Simulation summary

compound & symmetry & theory & enthalpy of formation [eV/atom] \\
\hline
Pt2Cu5Ge & Pbam, no. 55 & PBEsol & -0.2 \\